| Crystal | Symmetry | Theory | E_form [eV per atom] |
|---|---|---|---|
| Sb3Ga2N4As | R3m | SevenNet-l3i5 (machine-learned potential) | 0.25 |
| Y3Sc2InN6 | C2/m | r²SCAN | -1.64 |